With r²SCAN, we obtain for Ge$_{2}$Mo$_{3}$SiTi$_{3}$ (P$\bar{6}$2m, no. 189) (under uniaxial strain of +1% in the [0001] direction) (remark: without LO-TO splitting) an ω$_{max}$(Γ) of 448 1/cm.

Calculations on CuAl2-type NiTa$_{2}$ (I4/mcm, no. 140) ((001) biaxial strain, ε = -1.5%) with PBEsol (remark: without LO-TO splitting) yield an ω$_{max}$(Γ) of 333 1/cm.